Formula; Space group; Method; Shear modulus [GPa]; Young's modulus E [GPa]
palladium titanium nitride Pd₂Ti₄N₃; P-3m1, trigonal; r2SCAN meta-GGA; 103; 267
lutetium gallium silicide Lu₂GaSi₂; P4/mbm, tetragonal; r2SCAN meta-GGA; 56; 139
Sr3NTe; Pm-3m; DFT (PBEsol); 28; 69
Sn₂OF₂; C2/m, monoclinic; r²SCAN+rVV10; 16; 39